tetragonal WY₂ in I4/mmm, under an applied pressure of 2 GPa
functional: AM05
average DOS within approximately ±0.2 eV of the Fermi level: 1.402 states/eV per atom
average vF: 3.476 10⁵ m/s

orthorhombic Pb₂IrCa in Cmcm, (001) in-plane biaxial strain of -2%
functional: HSE06 hybrid DFT
average DOS within approximately ±0.2 eV of the Fermi level: 0.375 states/eV per atom
strain energy per atom: 5.602 meV per atom
average in-plane stress (σxx + σyy)/2 (tensile > 0): -1.928 GPa

rhombohedral Sc₃C₂ in R-3m, under an applied pressure of 5 GPa
functional: DFT (PBEsol)
average DOS within approximately ±0.2 eV of the Fermi level: 0.421 states/eV per atom

orthorhombic Sn₈AuCu in C222
functional: DFT (PBEsol)
remark: doubtful
average DOS within approximately ±0.2 eV of the Fermi level: 0.456 states/eV per atom